Calculated properties

Formula & Case & Method & Remark & Result \\
\hline
Ge-doped GaAs (F-43m, 3.4×10²⁰ cm⁻³, 1.56% of Ga sites substituted) & periodic array of neutral dopants, at the undoped r2SCAN lattice, no spin-orbit coupling & TASK on r²SCAN geometries & not checked against measurements; the conduction band edge is ill-defined & change in energy on doping of the lowest level arising from the conduction band edge splitting -0.214 eV; spectral weight of the lowest level of the split conduction band edge 49 %; doping-induced shift of the second-lowest level of the split conduction band edge 0.102 eV; spectral weight of the first excited sublevel of the split conduction band minimum (CBM) 48 % \\
P63mc 4H-SiC with 2.78% Al occupancy of the C sublattice (1.3×10²¹ cm⁻³) & periodic array of neutral dopants, site beside 4 Si (quasi-cubic), at the undoped r2SCAN lattice, site symmetry 3m, no spin-orbit coupling & r2SCAN & not checked against measurements; another form is close in energy, and other methods may prefer it & doping-induced shift of the lowest level of the split conduction band edge (minority spin) 0.037 eV; spectral wt. (lowest CB-edge sublevel, minority spin) 55 %; shift due to doping of the second-lowest minority-spin level arising from the splitting of the conduction band minimum (CBM) 0.178 eV; CBM spectral weight in the second lowest of its split levels (minority spin) 39 % \\
GaAs (F-43m) with C on 3.7% of the Ga sites (8.1×10²⁰ cm⁻³) & periodic array of neutral dopants, at the undoped r2SCAN lattice, no spin-orbit coupling & LAK on r²SCAN geometries & not checked against measurements; the conduction band edge is ill-defined & change in energy on doping of the lowest level arising from the conduction band edge splitting -1.265 eV; spectral weight of the lowest level of the split conduction band edge 20 %; doping-induced shift of the second-lowest level of the split conduction band edge 0.134 eV; spectral weight of the first excited sublevel of the split conduction band minimum (CBM) 75 % \\
N-doped 3C-SiC (F-43m, 7.6×10²⁰ cm⁻³, 1.56% of Si sites substituted) & periodic array of neutral dopants, at the undoped r2SCAN lattice, site symmetry 3m, no spin-orbit coupling & LAK on r²SCAN geometries & not checked against measurements & doping-induced shift of the lowest level of the split conduction band edge (minority spin) -0.053 eV; spectral wt. (lowest CB-edge sublevel, minority spin) 23 %; shift due to doping of the second-lowest minority-spin level arising from the splitting of the conduction band minimum (CBM) 0.070 eV; CBM spectral weight in the second lowest of its split levels (minority spin) 66 %; shift on doping of the third-lowest level into which the conduction band edge splits (minority spin) 0.243 eV; spectral weight of the third-lowest level into which the conduction band edge splits (minority spin) 8 % \\
InGaZnO4 (R3m) with Tl on 25% of the In sites (3.1×10²¹ cm⁻³) & crystal with Ga and Zn in separate layers, periodic array of neutral dopants, at the undoped r2SCAN lattice, no spin-orbit coupling & TASK on r²SCAN geometries & not checked against measurements & change in energy on doping of the lowest level arising from the conduction band edge splitting -0.421 eV; spectral weight of the lowest level of the split conduction band edge 90 %; doping-induced shift of the second-lowest level of the split conduction band edge 1.934 eV; spectral weight of the first excited sublevel of the split conduction band minimum (CBM) 9 % \\
P63mc 4H-SiC with 2.78% B occupancy of the C sublattice (1.3×10²¹ cm⁻³) & periodic array of neutral dopants, site beside 4 Si (quasi-cubic), at the undoped r2SCAN lattice, site symmetry 3m, no spin-orbit coupling & LAK on r²SCAN geometries & not checked against measurements; another form is close in energy, and other methods may prefer it; its carriers are neither clearly free nor bound & doping-induced shift of the lowest level of the split conduction band edge (minority spin) 0.064 eV; spectral wt. (lowest CB-edge sublevel, minority spin) 86 %; shift due to doping of the second-lowest minority-spin level arising from the splitting of the conduction band minimum (CBM) 0.215 eV; CBM spectral weight in the second lowest of its split levels (minority spin) 12 % \\
Ge-doped InP (F-43m, 6.1×10²⁰ cm⁻³, 3.12% of In sites substituted) & periodic array of neutral dopants, at the undoped r2SCAN+rVV10 lattice, no spin-orbit coupling & LAK on r²SCAN geometries & not checked against measurements; its carriers are neither clearly free nor bound; the conduction band edge is ill-defined & change in energy on doping of the lowest component of the split majority-spin conduction band edge -0.367 eV; spectral weight carried by the lowest component of the split majority-spin conduction band edge 53 %; energy shift upon doping of the second-lowest majority-spin level of the split conduction band minimum 0.237 eV; spectral weight of the second-lowest level into which the conduction band edge splits (majority spin) 45 % \\
2H-WSe$_2$ (P63/mmc) doped on the Se site to N/(N + Se) = 6.25% (2.0×10²¹ cm⁻³) & bulk layered crystal, periodic array of neutral dopants, at the undoped r2SCAN+rVV10 lattice, no spin-orbit coupling & HSE06 on r²SCAN+rVV10 geometries & not checked against measurements; its carriers are neither clearly free nor bound & change in energy on doping of the lowest level arising from the conduction band edge splitting 0.103 eV; spectral weight of the lowest level of the split conduction band edge 43 %; doping-induced shift of the second-lowest level of the split conduction band edge 0.298 eV; spectral weight of the first excited sublevel of the split conduction band minimum (CBM) 20 %; doping-induced shift of the third-lowest sublevel of the split conduction band edge 0.414 eV; spectral weight of the third-lowest level into which the conduction band edge splits 15 % \\
P63mc 4H-SiC with 2.08% B occupancy of the C sublattice (1.0×10²¹ cm⁻³) & periodic array of neutral dopants, site beside 4 Si (quasi-cubic), at the undoped r2SCAN lattice, site symmetry 3m, no spin-orbit coupling & LAK on r²SCAN geometries & not checked against measurements; another form is close in energy, and other methods may prefer it & doping-induced shift of the lowest level of the split conduction band edge (minority spin) 0.025 eV; spectral wt. (lowest CB-edge sublevel, minority spin) 63 %; shift due to doping of the second-lowest minority-spin level arising from the splitting of the conduction band minimum (CBM) 0.113 eV; CBM spectral weight in the second lowest of its split levels (minority spin) 24 %; shift on doping of the third-lowest level into which the conduction band edge splits (minority spin) 0.206 eV; spectral weight of the third-lowest level into which the conduction band edge splits (minority spin) 12 % \\
c-Ge (Fd-3m) at a substitutional P doping level of 6.8×10²⁰ cm⁻³ (atomic fraction 1.56%) & periodic array of neutral dopants, at the undoped r2SCAN lattice, no spin-orbit coupling, conduction band edge taken at L & TASK on r²SCAN geometries & not checked against measurements & change in energy on doping of the lowest level arising from the conduction band edge splitting -0.347 eV; spectral weight of the lowest level of the split conduction band edge 12 %; doping-induced shift of the second-lowest level of the split conduction band edge -0.071 eV; spectral weight of the first excited sublevel of the split conduction band minimum (CBM) 84 % \\
4H-SiC (P63mc) with N on 2.08% of the C sites (1.0×10²¹ cm⁻³) & periodic array of neutral dopants, site beside 4 Si (quasi-cubic), at the undoped r2SCAN lattice, site symmetry 3m, no spin-orbit coupling & HSE06 on r²SCAN geometries & not checked against measurements; another form is close in energy, and other methods may prefer it & change in energy on doping of the lowest level arising from the conduction band edge splitting -0.347 eV; spectral weight of the lowest level of the split conduction band edge 29 %; doping-induced shift of the second-lowest level of the split conduction band edge -0.022 eV; spectral weight of the first excited sublevel of the split conduction band minimum (CBM) 66 % \\
β polymorph of Ga$_2$O$_3$ (C2/m) with 6.3×10²⁰ antimony atoms per cm³ in place of 1.67% of its gallium atoms & periodic array of neutral dopants, site beside 6 O, at the undoped r2SCAN lattice, site symmetry m, no spin-orbit coupling & r2SCAN & not checked against measurements; another form is close in energy, and other methods may prefer it; the conduction band edge is ill-defined & change in energy on doping of the lowest level arising from the conduction band edge splitting -0.874 eV; spectral weight of the lowest level of the split conduction band edge 32 %; doping-induced shift of the second-lowest level of the split conduction band edge 0.302 eV; spectral weight of the first excited sublevel of the split conduction band minimum (CBM) 67 % \\